Q: What does r2SCAN+rVV10 give for the reaction Sn-O + H2 → Sn-H + H-O of one molecule with one Sn-O bond in amorphous SnO2 (at one 1.93 Å bond picked for a low transition state and for a low product, with the attacked Sn bonded to 5 O, and the leaving O to 2 Sn at an angle of 128° to the bond, in the product) (remark: a learned potential made the glass; reducing the cations instead may be far more favourable; the attacked bond doesn't fully break)?
A: The Bader charge on the attacked Sn atom is 2.35 e, the AIM charge on the departing oxygen atom is -1.31 e, the Bader charge of the molecule-derived attacking H is -0.29 e and the QTAIM charge of the transferred H atom is 0.66 e.